Computed values

When SrPb(OH)2Br2 [Cm] is calculated with r2SCAN, the Pugh ratio (K/G) is 2.23, the longitudinal speed of sound is 3.00 km/s, the vt is 1.59 km/s, the average elastic wave velocity vm is 1.78 km/s, the Debye temperature is 196 K and the glass limit of κ_lat is 0.47 W m⁻¹ K⁻¹.
When MgIn2Te4 [P-42m] is calculated with r2SCAN+rVV10, the Pugh ratio (K/G) is 2.03, the longitudinal speed of sound is 3.11 km/s, the vt is 1.69 km/s, the average elastic wave velocity vm is 1.89 km/s, the Debye temperature is 172 K and the glass limit of κ_lat is 0.34 W m⁻¹ K⁻¹.
When Ag3ZnF7 [Cm] is calculated with r2SCAN, the Pugh ratio (K/G) is 3.56, the longitudinal speed of sound is 3.67 km/s, the vt is 1.66 km/s, the average elastic wave velocity vm is 1.87 km/s, the Debye temperature is 233 K and the glass limit of κ_lat is 0.68 W m⁻¹ K⁻¹.
When KSeCN [P21/c] is calculated with r2SCAN+rVV10, the Pugh ratio (K/G) is 2.27, the longitudinal speed of sound is 2.91 km/s, the vt is 1.53 km/s, the average elastic wave velocity vm is 1.72 km/s, the Debye temperature is 179 K and the glass limit of κ_lat is 0.41 W m⁻¹ K⁻¹.
When inverse perovskite La3SnN is calculated with r2SCAN+rVV10 (remark: metallic, and in good metals electrons carry most of the heat), the Pugh ratio (K/G) is 1.67, the longitudinal speed of sound is 4.47 km/s, the vt is 2.58 km/s, the average elastic wave velocity vm is 2.86 km/s, the Debye temperature is 286 K and the glass limit of κ_lat is 0.60 W m⁻¹ K⁻¹.
When SbO(PO4) [C2/c] is calculated with r2SCAN, the Pugh ratio (K/G) is 1.94, the longitudinal speed of sound is 6.20 km/s, the vt is 3.43 km/s, the average elastic wave velocity vm is 3.82 km/s, the Debye temperature is 490 K and the glass limit of κ_lat is 1.4 W m⁻¹ K⁻¹.
When Cr4SnSe8 [F-43m] is calculated with r2SCAN (remark: metallic, and in good metals electrons carry most of the heat), the Pugh ratio (K/G) is 2.13, the longitudinal speed of sound is 3.99 km/s, the vt is 2.15 km/s, the average elastic wave velocity vm is 2.40 km/s, the Debye temperature is 250 K and the glass limit of κ_lat is 0.56 W m⁻¹ K⁻¹.
We ran r2SCAN on V3Cr5 [P4/mmm] (remark: metallic, and in good metals electrons carry most of the heat) and found that its Pugh ratio (K/G) is 1.41, its longitudinal speed of sound is 5.78 km/s, its vt is 3.49 km/s, its average elastic wave velocity vm is 3.86 km/s, its Debye temperature is 492 K and its glass limit of κ_lat is 1.3 W m⁻¹ K⁻¹.
We ran r2SCAN+rVV10 on SbSe [Imm2] (remark: metallic, and in good metals electrons carry most of the heat) and found that its Pugh ratio (K/G) is 2.13, its longitudinal speed of sound is 2.79 km/s, its vt is 1.50 km/s, its average elastic wave velocity vm is 1.68 km/s, its Debye temperature is 162 K and its glass limit of κ_lat is 0.34 W m⁻¹ K⁻¹.
When LaRh2P2 [I4/mmm] is calculated with r2SCAN (remark: metallic, and in good metals electrons carry most of the heat), the Pugh ratio (K/G) is 2.21, the longitudinal speed of sound is 5.71 km/s, the vt is 3.03 km/s, the average elastic wave velocity vm is 3.39 km/s, the Debye temperature is 392 K and the glass limit of κ_lat is 0.99 W m⁻¹ K⁻¹.
We ran r2SCAN on ScNbSnC [P63mc] (remark: metallic, and in good metals electrons carry most of the heat) and found that its Pugh ratio (K/G) is 1.57, its longitudinal speed of sound is 6.09 km/s, its vt is 3.58 km/s, its average elastic wave velocity vm is 3.96 km/s, its Debye temperature is 462 K and its glass limit of κ_lat is 1.1 W m⁻¹ K⁻¹.
When Zr2RhZn16 [R3m] is calculated with r2SCAN (remark: metallic, and in good metals electrons carry most of the heat), the Pugh ratio (K/G) is 1.89, the longitudinal speed of sound is 4.98 km/s, the vt is 2.77 km/s, the average elastic wave velocity vm is 3.09 km/s, the Debye temperature is 376 K and the glass limit of κ_lat is 0.98 W m⁻¹ K⁻¹.